DFT results

Compound & Space group & Functional & Result \\
\hline
stannite Cu$_{2}$MnSnSe$_{4}$ & I-42m & r2SCAN shifted to the HSE06 gap & index of refraction at 589 nm for light polarized perpendicular to the c-axis 2.91; n (E ∥ c, λ = 589 nm) 3.37 \\
Fe$_{13}$Ti$_{7}$O$_{30}$ & P1 & r2SCAN+U shifted to the HSE06 gap & index of refraction at 589 nm along a principal axis tilted 11° from b 2.46; real part of the refractive index at 589 nm with the electric field 17° off the a axis 2.59; n(589 nm) at 3° from c 2.62 \\
K$_{3}$BiTa$_{2}$O$_{9}$ & P-3m1 & r2SCAN shifted to the HSE06 gap & index of refraction at 589 nm for light polarized perpendicular to the c-axis 2.18; n (E ∥ c, λ = 589 nm) 2.17 \\
Na$_{2}$TiSe$_{3}$ & P2$_{1}$/m & r2SCAN shifted to the HSE06 gap & n(589 nm) at 28° from c 3.10; n$_{b}$(589 nm) 3.73; real part of the refractive index at 589 nm with the electric field 32° off the a axis 3.49 \\
Tl2UF7 & C2/c & r2SCAN+U shifted to the HSE06 gap & n(589 nm) at 10° from c 1.75; n$_{b}$(589 nm) 1.77; RI at 589 nm (almost normal to the bc plane) 1.79 \\
Cs$_{2}$NpNb$_{3}$O$_{12}$ & R-3m & r2SCAN shifted to the HSE06 gap & index of refraction at 589 nm for light polarized perpendicular to the c-axis 2.25; n (E ∥ c, λ = 589 nm) 2.20 \\
K$_{2}$AgCaBr$_{5}$ & Cmc2$_{1}$ & r2SCAN+rVV10 shifted to the HSE06 gap & a-axis refractive index at 589 nm 1.82; n$_{b}$(589 nm) 1.81; n (E ∥ c, λ = 589 nm) 1.82 \\
Li2AgScBr6 & R3 & r2SCAN+rVV10 shifted to the HSE06 gap & index of refraction at 589 nm for light polarized perpendicular to the c-axis 2.04; n (E ∥ c, λ = 589 nm) 2.05 \\
Ni$_{3}$MoO$_{4}$(TeO$_{3}$)$_{2}$ & P2$_{1}$2$_{1}$2$_{1}$ & r2SCAN+U shifted to the HSE06 gap & a-axis refractive index at 589 nm 2.14; n$_{b}$(589 nm) 2.10; n (E ∥ c, λ = 589 nm) 2.06 \\
NaBi(CO$_{3}$)$_{2}$ & Pmc2$_{1}$ & r2SCAN shifted to the HSE06 gap & a-axis refractive index at 589 nm 1.96; n$_{b}$(589 nm) 1.91; n (E ∥ c, λ = 589 nm) 1.77 \\
CsHoGeSe$_{3}$ & P2$_{1}$/m & r2SCAN+rVV10 shifted to the HSE06 gap & n(589 nm) at 20° from c 2.53; real part of the refractive index at 589 nm with the electric field 42° off the a axis 2.65; n$_{b}$(589 nm) 3.79 \\
Cs$_{2}$K$_{2}$HgBi$_{2}$ & R-3m & r2SCAN+rVV10 shifted to the HSE06 gap & index of refraction at 589 nm for light polarized perpendicular to the c-axis 2.71; n (E ∥ c, λ = 589 nm) 5.15 \\